Simulation summary

BaAsBr (Cc, #9) by HSE06 hybrid DFT (remark: doubtful: the cells may differ in a second way, such as a distortion that only some of them made, so their differences needn't come from the stated change) -> calculated band gap 0.72 eV
NaNbSe2 (P63/mmc), (11-20) surface, 7.0 Å film by DFT (PBEsol) -> EA 3.47 eV
ZrSeTe, Zr-site Y in a sheet, 14.3% Y doping by DFT (PBEsol) -> vacuum work function 5.28 eV
Pt2AgCu3 (Amm2, #38), (010) surface plane, thickness t = 7.4 Å by rev-vdW-DF2 -> vacuum work function 5.06 eV